Task: estimate the LDA+U+SOC result for half-Heusler BiPtEr.
Answer: total magnetic moment per atom 0.94 μB/atom

Task: estimate the PBEsol result for SnPt4Si3S4 in P1, no. 1.
Answer: isotropic aggregate V_P 5.327 km s⁻¹, v_t (polycrystal) 2.948 km s⁻¹ and elastic Debye temperature θ_D 381.9 K

Task: estimate the Tersoff (force field) result for alpha-BeO (+2% uniaxial strain along [1-100]).
Answer: elastic strain energy 3.986 meV/atom and tension-positive uniaxial stress 8.591 GPa

Task: estimate the AM05 result for CuNiZr4 in Cmmm, no. 65 (remark: doubtful: it includes the strain energy of another functional's geometry).
Answer: heat of formation -0.19 eV per atom

Q: What does PET-OMAD-S (machine-learned potential) give for Mg3ZnO4 in Pmmm (+2.4% biaxial strain in the (001) plane)?
A: The lattice thermal conductivity (κ_xx + κ_yy + κ_zz)/3 at 300 K is 10.80 W/m-K and the lattice thermal conductivity (κ_xx + κ_yy + κ_zz)/3 at 300 K with one isotope per element is 11.02 W/m-K.

Q: What does r2SCAN give for GaTa4C2P in P-6m2, no. 187?
A: The phonon resistivity ρ_ph perpendicular to c at T = 300 K is 15.76 micro-ohm cm, the e-ph resistivity at 300 K (I ∥ c) is 59.27 micro-ohm cm, the λ_e-ph is 0.454 and the electron mean free path at 300 K is 7.108 nm.

Q: What does r²SCAN+SOC give for NbTiN in P4/nmm?
A: The heat of formation is -0.95 eV per atom.

Q: What does PBEsol+DMFT give for CoTiGe2Si2 in R3m, no. 160?
A: The highest long-lived on-site d-electron moment in the paramagnetic (PM) phase is 0.102 Bohr magnetons, the highest instantaneous on-site magnetic moment of the d electrons is 1.638 Bohr magnetons and the quasi-particle mass in units of the bare band mass is 1.140.

Task: estimate the r2SCAN result for RuMn4Ta in F-43m, no. 216 (+1% biaxial strain in the (111) plane).
Answer: lattice parameter a 6.656 Å, theoretical density 11.30 g/cc, average nearest-neighbour interatomic distance 2.450 Å, minimum first-shell distance around Mn 2.308 Å, d_max from Mn to its first coordination shell 2.386 Å and strain component in the direction normal to (111) -0.803 %

Task: estimate the r²SCAN+D3(BJ)-ATM result for AgLi2Pd3Sc6 in Immm, no. 71.
Answer: electronic DOS in a window of about ±0.4 eV centered on the Fermi energy 0.716 states/eV per atom and alloy formation enthalpy from the Fm-3m parent compounds Sc2PdAg and Sc2PdLi -2.820 meV/atom

Q: What does r²SCAN+SOC give for TiWCN in R3m, no. 160 (at 7.5 GPa)?
A: The calculated energy band gap is 0.00 eV.

Q: What does DD-RSH-CAM give for Ca5B3O9F in Cm, no. 8 (at 8 GPa)?
A: The calculated energy band gap is 8.79 eV.

Q: What does r2SCAN give for Ta2O5 in Cmmm (+0.8% biaxial strain in the (010) plane)?
A: The elastic strain energy is 2.929 meV/atom and the half-trace of the in-plane stress tensor (compression negative) is 4.201 GPa.

Task: estimate the PET-OMat-S (machine-learned potential) result for ScEu4Ba in P4/mmm, no. 123.
Answer: heat of formation 0.08 eV per atom

Task: estimate the r2SCAN result for Al4N2PAs in P3m1.
Answer: electronic DOS in a window of about ±0.2 eV centered on the Fermi energy 0.046 states/eV per atom

Q: What does HSE06 give for TaScBa2O6 in P4/mmm, no. 123?
A: The heat of formation is -3.30 eV per atom.

Q: What does r2SCAN give for Cs3TaS2Se2 in Fmm2 (-2% biaxial strain in the (001) plane)?
A: The softest optical mode frequency at q = 0 (negative if unstable) is 32.76 1/cm.

Task: estimate the r2SCAN result for K2RbTeH in P4/mmm, no. 123.
Answer: mean atomic volume 32.2 Å³/atom

Task: estimate the PBEsol result for HfGe2 in Cmcm (+2% uniaxial strain along [001], other dimensions held) (remark: without LO-TO splitting).
Answer: highest-frequency Γ mode without LO–TO splitting 227 1/cm

Task: estimate the HSE06 result for AlAgSc2 in P4/mmm, no. 123 (on the lattice of Sc2CuAl).
Answer: softest optical mode frequency at q = 0 (negative if unstable) 132.7 1/cm

Task: estimate the HSEsol result for Ti3Mo in Imma.
Answer: electronic DOS in a window of about ±0.4 eV centered on the Fermi energy 0.729 states/eV per atom

Q: What does PBEsol give for Ga3InN4 in R3m, no. 160 (remark: without LO-TO splitting)?
A: The highest-frequency Γ mode without LO–TO splitting is 709 1/cm.

Task: estimate the SOGGA result for CdCs2Cl2Br2 in I4/mmm, no. 139.
Answer: mean atomic volume 34.4 Å³/atom

Task: estimate the MS0 result for Ti6P in P-31m, no. 162.
Answer: heat of formation -0.24 eV per atom

Q: What does r²SCAN+D3(BJ) give for K2Li2SeTe in P4mm (-2.4% uniaxial strain along [110])?
A: The static k value is 7.6.

Q: What does HSE06 give for SnGe4 in R3m, no. 160 (-1.6% uniaxial strain along [0001])?
A: The electronic DOS in a window of about ±0.2 eV centered on the Fermi energy is 0.024 states/eV per atom, the elastic strain energy is 2.706 meV/atom and the tension-positive uniaxial stress is -2.155 GPa.

Q: What does PBEsol give for NbLaCa2O6 in I4/m, no. 87?
A: The mean atomic volume is 14.3 Å³/atom.

Q: What does r2SCAN give for La2Se3S in Imm2, no. 44 (remark: doubtful)?
A: The m_h* (harmonic average over directions) is 0.557 m0.

Q: What does LMBJ give for LiRbSe in P-6m2, no. 187?
A: The calculated energy band gap is 4.09 eV.

Task: estimate the LDA result for Al3P2As in I-4m2, no. 119 (+1% biaxial strain in the (001) plane).
Answer: elastic strain energy 1.565 meV/atom and half-trace of the in-plane stress tensor (compression negative) 1.202 GPa

Task: estimate the rVV10 result for MoWO4 in R3m, no. 160.
Answer: softest optical mode frequency at q = 0 (negative if unstable) 28.40 1/cm

Q: What does PBEsol give for Ga3LuY3B in Cm, no. 8?
A: The compression modulus is 79 GPa.